Within r²SCAN, ZrFe3Ge2 (P63/mmc) is found to have a computed VBM–CBM gap of 0.0 eV.
LuScSiO5 (C2/c) was studied in r²SCAN, where its computed VBM–CBM gap equals 5.0 eV.
Within HSE06, Ca7SnV8O16 (C2) is found to have a computed VBM–CBM gap of 2.8 eV.
Within r2SCAN+rVV10, tetragonal In₄GeTe₄ (I4̄, No. 82) is found to have a computed VBM–CBM gap of 1.0 eV.
orthorhombic ordered In₀.₁₂₅Al₀.₈₇₅Ta₂O₆ (Fmmm, No. 69) was studied in HSE06, where its computed VBM–CBM gap equals 1.2 eV.
tetragonal Mg₃Zn₁₂SnTe₁₆ (I4̄m2, No. 119) was studied in HSEsol, where its computed VBM–CBM gap equals 0.7 eV.
BaAg2F4 (Pnma) was studied in HSE06, where its computed VBM–CBM gap equals 3.2 eV.
tetragonal ordered AgZn₂In₀.₁₂₅Ga₀.₈₇₅S₄ (I4̄2m, No. 121) was studied in r2SCANh, where its computed VBM–CBM gap equals 2.6 eV.